Calculated properties

formula & case & theory & distance from H to Sb (the 2nd to 5th nearest Sb) [Å] & stretching force constant between H and Sb (the 2nd to 5th nearest Sb) [eV/Å²] & distance from H to Sb (the 6th nearest Sb) [Å] & stretching force constant between H and Sb (the 6th nearest Sb) [eV/Å²] \\
\hline
aluminum antimonide & interstitial H atom, charge -1 & DFT (r2SCAN) & 3.16 & 0.7 & 3.50 & 0.1 \\